Calculated properties

According to finite-field PBEsol, those unreacted O-H bonds that were held in place (3 per cell) around the step O-H* + HfBr4 → O-HfBr3* + HBr on hydroxylated (101) face of α-cristobalite SiO₂ with 4.9 OH nm⁻² present as single silanols (in-plane cell area of 1.6 nm²) (remark: not checked against measurements; the product may have lower forms; each bond is taken as a local mode) has a summed infrared intensity of their stretches (after the step, field normal to the surface) of 31 km/mol.
At the finite-field PBEsol level, those unreacted O-H bonds that were held in place (14 per cell) around the step O-H* + MoF6 → O-MoF5* + HF on hydroxylated α-Al₂O₃(0001) surface with 15.3 bridging OH groups per nm² (in-plane cell area of 1.4 nm²) (remark: not checked against measurements; each bond is taken as a local mode) shows a summed infrared intensity of their stretches (before the step, field normal to the surface) of 72 km/mol.
At the finite-field PBEsol level, those unreacted O-H bonds that were held in place (4 per cell) around the step O-H* + O-MoO2Cl* → (O)2MoO2* + HCl (earlier: MoO2Cl2 binds at O-H and loses Cl as HCl) on amorphous InGaZnO₄ surface with 6.9 OH groups per nm² (in-plane cell area of 1.2 nm²) (remark: not checked against measurements; one small patch, and a learned potential made the glass; the product may have lower forms; each bond is taken as a local mode) shows a summed infrared intensity of their stretches (after the step, field normal to the surface) of 53 km/mol.
At the finite-field PBEsol level, those unreacted Ge-H bonds that were held in place (9 per cell) around the step GeH4(g) → GeH3* + H* (at two bonded surface atoms (bare Ge and bare Ge)) on otherwise H-terminated Ge(110) (in-plane cell area of 1.4 nm²) (remark: not checked against measurements; each bond is taken as a local mode) shows a summed infrared intensity of their stretches (before the step, field normal to the surface) of 133 km/mol.
According to finite-field PBEsol, those unreacted N-H bonds that were held in place (18 per cell) around the step N-HfCl2(NH2)* + NH3 → N-HfCl(NH2)2* + HCl (earlier: HfCl4 binds at N-H and loses Cl as HCl, then NH3 replaces the grafted group's Cl with NH2, releasing HCl) on (0001) face of beta-Si₃N₄ carrying 6.0 NH₂ sites and 6.0 NH sites per nm² (in-plane cell area of 1.5 nm²) (remark: not checked against measurements; each bond is taken as a local mode) has a summed infrared intensity of their stretches (before the step, field normal to the surface) of 177 km/mol.
According to finite-field PBEsol, those unreacted Si-H bonds that were held in place (8 per cell) around the step PH3(g) → PH2* + H* (at two bonded surface atoms (bare Si and bare Si)) on otherwise H-terminated Si(110) (in-plane cell area of 1.3 nm²) (remark: not checked against measurements; the product may have lower forms; each bond is taken as a local mode) has a summed infrared intensity of their stretches (after the step, field normal to the surface) of 49 km/mol.